Simulation summary

r2SCAN meta-GGA gives an Al atom occupying a Zn lattice site in CsCl-type LaZn (Pm3̄m, no. 221) (1 in every 16 substituted) an average DOS within approximately ±0.4 eV of the Fermi level of 0.922 states/eV per atom.

DFT-LDA gives a two-dimensional (2D) nanosheet of Ti₂Te₂P an average DOS within approximately ±0.4 eV of the Fermi level of 0.484 states/eV per atom.